ZnP2O4H4 (space group Pmma), neutral P interstitial, 44-atom cell / optB88-vdW / net spin magnetisation per cell 1 μ_B / largest on-site spin moment 0.629 μ_B
RhPdBi4 (space group P4/mmm, no. 123) / DFT (PBEsol) / computed band gap 0.00 eV
TiCu2Al (space group Fm-3m), Mg substituting for Al, 1 in 8 / HISS / electronic DOS in a window of about ±0.4 eV centered on the Fermi energy 0.296 states/eV per atom
CsVSe2 (space group C2/c, no. 15), (001) surface plane, d_slab = 10.6 Å / hybrid DFT (HSE06) (remark: doubtful: this k-mesh is coarse for a metal) / EA 3.26 eV